Calculated properties

r2SCAN meta-GGA gives the complex of substitutional Cu_Ni with off-centre O_Ni in AlNi (Pm-3m) (isostructural with CsCl, 108 sites per supercell, pair at 5.71 Å with a nominal site separation of 4.96 Å, coordination shells sharing no host atoms, 4 aluminum and 1 nickel atoms around the oxygen) a nearest O–Al separation of 1.97 Å and an O off-site displacement of 1.17 Å.